First-principles data

| Compound | Space group | Functional | Log moment slope with log volume | Hydrostatic bulk modulus [GPa] |
|---|---|---|---|---|
| antiperovskite SnMn₃N | Pm3̄m, No. 221 | r2SCAN meta-GGA | 0.96 | 89.0 |